DFT results

Crystal  Space group  System  Theory  Remark  Result
Fe5Al2Si  Fmmm, no. 69  neutral Si antisite on the Al site, pure-element reservoirs, 32-atom supercell  PBEsol  -  energy of formation -0.41 eV
PbSe2  I4/mcm, no. 140  Ir-for-Pb substitution, 1/8 substitution  LDA  doubtful: it includes the strain energy of another functional's geometry  substitution energy E_sub 1.83 eV
2H-VS2  P63/mmc  sheet, 4 layers  rev-vdW-DF2  -  net magnetization 0.26 μB per atom
Sr2AuCu  P2_1/m, no. 11  (010)-oriented surface, thickness t = 6.7 Å  PBEsol  -  DOS within ~0.2 eV of EF 0.546 states/eV per atom